Simulation summary

- LaAgZn intermetallic [C2/m, monoclinic]: r2SCAN meta-GGA C44 16.0 GPa, C55 11.8 GPa, C66 17.1 GPa, C15 2.2 GPa, C25 4.4 GPa, C35 5.0 GPa
- La2FeAgC [P4/mmm]: r2SCAN meta-GGA C11 155 GPa, C12 38.5 GPa, C13 31.1 GPa, C33 199 GPa, C44 25.7 GPa, C66 24.8 GPa